DFT results

compound; space group; functional; frequency of the strongest IR mode [cm^-1]; integrated molar absorption coefficient of the strongest IR band [km/mol]; summed IR intensity ΣI_IR [km/mol]; highest infrared-active longitudinal optical mode frequency [cm^-1]
rhombohedral magnesium manganese oxide MgMn3O7; R-3, No. 148; r2SCAN+U and HSE06; 452; 4686; 10323; 748
trigonal barium iridium oxide Ba5Ir2O9; P321, No. 150; DFT-r2SCAN; 449; 2628; 10624; 633
orthorhombic cadmium beryllium telluride CdBeTe2; Pna2_1, No. 33; r2SCAN+rVV10 and r2SCAN; 430; 180; 1057; 465
rhombohedral aluminum germanide Al6Ge5; R-3c, No. 167; DFT-r2SCAN; 255; 1146; 4822; 348
triclinic BaAu2GeSe3S; P1, No. 1; r2SCAN+rVV10 and r2SCAN; 357; 245; 1074; 369
orthorhombic BaSrMgSbAs; Cmc2_1, No. 36; r2SCAN+rVV10 and r2SCAN; 238; 282; 1300; 261
KLi4NbO5; P-1; DFT-r2SCAN; 548; 750; 7351; 816
orthorhombic strontium lutetium copper sulfide SrLuCuS3; Cmcm, No. 63; DFT-r2SCAN; 191; 669; 1957; 300
Co(BF4)2; C2/c; r2SCAN+U+rVV10 and HSE06; 954; 1310; 4207; 1337
trigonal HfSeS; P3m1, No. 156; r2SCAN+rVV10 and r2SCAN; 115; 938; 1525; 316
Ca2FeReO6; P21/c; PBEsol+U; 590; 1483; 10991; 678
orthorhombic strontium tantalum oxide Sr2Ta2O7; Cmcm, No. 63; DFT-r2SCAN; 183; 2620; 14536; 880
NaGe3P3; Pmc21; DFT-r2SCAN; 365; 179; 1228; 400
monoclinic Li2In2GeS6; Cc, No. 9; DFT-r2SCAN; 272; 350; 3769; 440
rhombohedral yttrium scandium oxide YScO3; R-3, No. 148; DFT-r2SCAN; 304; 1897; 5156; 676
triclinic C4H14N2O10Te2V2; P-1, No. 2; r2SCAN+U+rVV10 and r2SCAN+U; 2997; 3674; 23458; 3372
monoclinic Cu2CdGeSeS3; Cm, No. 8; DFT-r2SCAN; 347; 302; 1627; 377
orthorhombic Ag2SiO3; P2_12_12_1, No. 19; DFT-r2SCAN; 936; 500; 3316; 1032
AlMoO3; P21/m; r2SCAN+U and HSE06; 486; 1133; 3847; 915
orthorhombic Na2Li2B2O5; Cmcm, No. 63; DFT-r2SCAN; 1189; 1923; 6344; 1508
triclinic RuGe4P4; P1, No. 1; DFT-r2SCAN; 226; 362; 1992; 420
BiSF; Pnma; r2SCAN+rVV10 and r2SCAN; 68; 881; 2113; 335
cubic K2B6H6; Fm-3m, No. 225; DFT-r2SCAN; 2548; 1372; 1804; 2558
PrLuSe3; Cmcm; r2SCAN+rVV10 and r2SCAN; 146; 441; 1427; 235